1. zinc blende AlN with B on 4.17% of the cation sites and Y on 4.17% of the cation sites, stress-free, one quasi-random Al44B2Y2N48 cell: DFT (r2SCAN) (remark: not checked against measurements) ΔE relative to wurtzite 55.3 meV per formula unit
2. fluorinated β-Ga$_2$O$_3$ (010) surface with an F coverage of 11.6 nm⁻², ligand transfer F* + SiBr4 → Br* + SiFBr3, which hands Br to a top Ga atom (originally bonded to 3 F and 2 O), 1.37 nm² surface cell: ωB97M-V//r²SCAN+rVV10 (remark: not checked against measurements; the surface is metastable, as it has a lower form) E(most strongly bound state found) − E(separated reactants) -1.93 eV, E(separated products) − E(most strongly bound state found) 0.81 eV
3. the reaction TaI5* → TaI4* + I* on Al-terminated Al3Ta(110) precovered with 5.0 C2H5 per nm², 1.4 nm² cell: harmonic transition-state theory on optB88-vdW//rev-vdW-DF2 (remark: the same calculation in rev-vdW-DF2 missed its lab check on clean surfaces' barriers; the layer rearranges into a higher form than its reference, and a lower one may exist; any barrier to entering the layer is left out; may be too fast, as any rise to the separated fragments isn't counted) log10 γ (reaction probability per gas-phase collision with the surface, no blocking by the layer, 300 °C) -1.3
4. bilayer of GaSe-type GaInSe2 (Se-Ga-In-Se from the bottom) in AbbA BccB stacking, sites labeled bottom to top, uppercase for anions and lowercase for cations: r²SCAN+rVV10 (remark: not checked against measurements) E$_{VBM}$ − E$_{vac}$ (top-side vacuum, k at 0.18 of Γ→K) -6.087 eV, fraction of the VBM state localized on layer 1 from the bottom 33 %, fraction of the VBM state localized on layer 2 from the bottom 67 %, zone-center conduction-band minimum (CBM) measured from the upper-surface vacuum level -4.615 eV, fraction of the CBM state localized on layer 1 from the bottom 71 %, fraction of the CBM state localized on layer 2 from the bottom 29 %
5. short-circuited IrO$_2$(100)/Hf$_{0.5}$Zr$_{0.5}$O$_2$(001)/IrO$_2$(100) capacitor with a polar Pca2_1 film and O-terminated electrodes, 8 cation planes thick, ordered alloy, rutile IrO2 strained to fit the film, abrupt single-domain model, polarization counted from cubic fluorite, with 1/2 O added for each outermost cation at its top interface, polarized toward the top interface, planes counted from the interface that the polarization points away from: r²SCAN+rVV10 (remark: not checked against measurements; an electrode reconstructed) mean cation Bader charge q$_{Bader}$ in cation plane 1 2.66 e, mean cation Bader charge q$_{Bader}$ in cation plane 2 2.67 e, mean cation Bader charge q$_{Bader}$ in cation plane 3 2.67 e, mean cation Bader charge q$_{Bader}$ in cation plane 4 2.67 e, mean cation Bader charge q$_{Bader}$ in cation plane 5 2.67 e, mean cation Bader charge q$_{Bader}$ in cation plane 6 2.67 e
6. a rearranged form of fluorinated monoclinic ZrO2(-111), with F, after replacing 3.0 O per nm² by 2 F each, 1.33 nm² cell: rev-vdW-DF2//r²SCAN+rVV10 (remark: a rebuilt layer, which a real surface needn't reach) shift of the vacuum level from the unmodified surface, relative to the potential deep in the slab -0.15 eV
7. aluminum nitride, Sc$_\text{Al}$–V$_\text{Al}$ center, charge -3, atom: N with 3 Al at 1.78 to 1.80 Å, 2.1 Å from the defect: r²SCAN ΔSCF (remark: such values missed their lab check) E$_B$(N 1s) − E$_B$(N 1s, perfect crystal) -2.98 eV, N 1s initial-state CLS vs. defect-free bulk -2.90 eV, core-hole screening component of the nitrogen 1s XPS chemical shift vs. the defect-free crystal -0.08 eV
8. bare Cu(100) slab, F atom (bonded to 2 Cu of the surface) of adsorbed atomic F, 0.99 nm⁻² coverage: r²SCAN on r²SCAN+rVV10 geometries Bader effective charge of fluorine in the ground state -0.71 e, Bader atomic charge q(F) in the core-hole final state, hole charge counted -0.05 e, Bader electrons gained by the adsorbate upon core-hole creation (overestimates the charge transfer) 0.34
9. Si$_3$H$_8$(ads) → SiH$_3$SiH$_2$(ads) + SiH$_3$(ads) on Si-terminated MoSi$_2$(112) (tetragonal phase) precovered with 9.7×10¹⁴ CO per cm², surface cell area 1.24 nm²: RPBE//rev-vdW-DF2 (remark: the surface itself rearranges; the layer rearranges into a lower form than its reference; the layer has a lower arrangement that the search missed; counts from the reactant's rearranged layer; may include a further rebuilding of the surface; only an estimate, as no saddle converged; the reactant is unbound in this method, so this means little) forward activation barrier from the adsorbed reactant 2.71 eV
10. 4H-silicon carbide, Si$_\text{C}$–Si$_\text{C}$ center, 4H polytype, charge +1, Cs symmetry, local vibrational mode: the highest of 3, in a phonon gap: PBEsol at r²SCAN's lattice (remark: its lab check passed, but had no case like this) ω$_{harm}$ 658 cm^-1
11. zinc-blende SiGe (space group #216), Sn$_\text{Ge}$–V$_\text{Si}$ center, ordered alloy, q = +1, S = 1/2, near-Cs symmetry: hybrid DFT (HSE06) (remark: sensitive to the k-mesh) total net spin on germanium atoms 0.66 electrons, total net spin on silicon atoms 0.35 electrons, total net spin on tin atoms -0.01 electrons
12. HfZrO4 (space group Cmmm), interstitial Zn: DD-RSH-CAM (remark: a lower state may be missing; a charge may not be stable; this method missed its lab check) double donor level (+/2+) below E$_c$ 0.71 eV, donor level (0/+) below E$_c$ 0.51 eV
13. zinc selenide, Al$_\text{Zn}$–Li$_\text{Zn}$ center, charge 0, Cs symmetry, local vibrational mode: the 2nd highest of 6: RPBE at r²SCAN's lattice ω$_{harm}$ (64-site cell, 1 k-point) 426 cm^-1
14. rhombohedral perovskite lanthanum aluminate, Mg$_\text{Al}$–H$_\text{i}$ center, charge 0, C1 symmetry, local vibrational mode: the 3rd highest of 4, a bend or wag of H across its bond to O: PBEsol at r²SCAN's lattice (remark: may depend on the cell's size and k-points) ω$_{harm}$ 1162 cm^-1
15. Zn$_3$MgSe$_4$ (space group #215), Al$_\text{Mg}$, atomically ordered alloy, growth limit most favourable to defect formation, aluminum and magnesium chemical potentials of -0.07 and -1.24 eV, respectively, measured from the elements: r²SCAN with HSE06 band edges + a hydrogenic model with r²SCAN's band mass (remark: not checked against measurements) E$_f$(q = 0, E$_F$ = E$_{VBM}$) 0.73 eV
16. niobium disilicide (space group #180), solute Au atoms, rich limits from the elemental reference phases or the onset of spontaneous vacancy formation, neglecting secondary compound phases: DFT (r2SCAN) (remark: this method missed its lab check; this route is in doubt) activation energy for Nb-vacancy-mediated diffusion at equilibrium under Nb-rich conditions, referenced to the most stable site 11.59 eV, Q (V_Nb mechanism, equilibrium, Si-rich, from the most stable site) 7.58 eV